Computed values

interstitial F at the Σ5 (310)[001] symmetric tilt grain boundary in L12 Al3Sc, most energetically favourable site, 1 impurity atom per 1.06 nm² by r2SCAN → distance from the F solute to the nearest Al atom 1.88 Å, distance from the F solute to the nearest Sc atom 2.13 Å, F solute Voronoi volume 14.7 Å3
interstitial F at the metastable form of the coincidence interface of RuAl(110) with O-terminated α-quartz SiO2(0001), minimum-energy site, areal solute density 1/1.26 nm⁻², commensurate 10:6 surface cells, θ = 0°, ε(SiO2) = 1.1%, -1% by r2SCAN (remark: an idealized interface, with no sites tried inside the SiO2; the partner has distorted; the clean interface may be only metastable; may not be fully relaxed; the host has moments that may be an artifact; the interface was relaxed in a higher electronic state) → distance from the F solute to the nearest Al atom 1.77 Å, Bader charge of the F solute -0.94 e, F solute Voronoi volume 14.5 Å3
interstitial F at the metastable form of the coincidence interface of IrAl(110) with O-terminated α-quartz SiO2(0001), minimum-energy site, areal solute density 1/1.27 nm⁻², commensurate 10:6 surface cells, θ = 0°, ε(SiO2) = 1.4%, -0.6% by r2SCAN (remark: an idealized interface, with no sites tried inside the SiO2; the partner has distorted; the clean interface may be only metastable; the host has moments that may be an artifact) → distance from the F solute to the nearest Al atom 1.78 Å, Bader charge of the F solute -0.96 e, F solute Voronoi volume 15.3 Å3